Computed values

1. gaseous AlHFCl, name: chlorofluorohydridoaluminium: binary-encounter-Bethe (BEB) theory on G0W0 levels//ωB97X-D3(BJ) (remark: not checked against measurements) total electron ionization cross section at 15 eV 0.610 Å², total electron ionization cross section at 20 eV 2.34 Å², total electron ionization cross section at 30 eV 4.77 Å², total electron ionization cross section at 50 eV 6.77 Å², total electron ionization cross section at 70 eV 7.23 Å², total electron ionization cross section at 100 eV 7.09 Å²